Computed values

According to RPBE//rev-vdW-DF2, the reaction cyclo[C(CH2CH3)CH2CH2CHCH]* → EtCpH* + H* on Ru(0001) (EtCpH: 1-ethylcyclopentadiene) has an activation energy from the adsorbed reactant of 0.41 eV. At the rev-vdW-DF2 level, the elementary step MoOCl4* → MoCl4* + O* on C2H5-covered Mo(110) with 3.6 preadsorbed C2H5 per nm² (cell cross-section 1.12 nm^2) (remark: this method missed its lab check on clean surfaces' barriers; the layer rearranges into a higher form than its reference, and a lower one may exist; an adsorbed state may be short-lived; it may split as it lands; the barrier may be too high, as the path starts above the reactants' lowest state) shows an activation energy from the adsorbed reactant of 0.54 eV.